rev-vdW-DF2 run on MnS₂ (P6₃mc), (0001)-plane biaxial strain: -1.2% (remark: doubtful) finished: strain energy per atom = 0.823 meV per atom
PET-OMat-S (machine-learned potential) run on W3Ti2Si2C7 (R3m), +2% uniaxial strain along [0001] finished: average volume per atom = 12.4 Å3/atom
r2SCAN+D3(BJ) run on C₆H₁₈AlCl₃N₂ (Pnma), ε_[100] = +2%, uniaxial finished: electron band mass = 1.15 mₑ
r²SCAN run on K₂SnI₆ (P4/mnc) finished: E_f = -1.14 eV atom⁻¹
PET-MAD-S 1.6 (machine-learned potential) run on In₂Ga₃P₄Sb (Cm) finished: Voigt–Reuss–Hill shear modulus = 37.64 GPa, isotropic Young's modulus in the Voigt–Reuss–Hill (VRH) scheme = 94.86 GPa, Poisson's ratio (Hill) = 0.260, empirically estimated Vickers hardness = 5.684 GPa, polycrystalline P-wave velocity = 4.933 km/s, transverse wave speed cT in a polycrystalline solid = 2.809 km/s
AM05 run on V2GaGe (P63/mmc) finished: average volume per atom = 15.2 Å3/atom
GAM run on AgAl₆Sn (P4/mmm) (remark: doubtful) finished: electronic DOS in a window of about ±0.2 eV centered on the Fermi energy = 0.411 states/eV per atom
HSE06 run on In₂CS (I4̄2d), under uniaxial strain of +4.5% in the [110] direction, other dimensions fixed finished: E_onset (α = 10 μm⁻¹) = 2.890 eV, reflectance at 589 nm = 23.03 %, refractive index at 589 nm = 2.830, imaginary refractive index (589 nm) = 0.193, refractive index at 193 nm = 2.058, imaginary refractive index (193 nm) = 2.071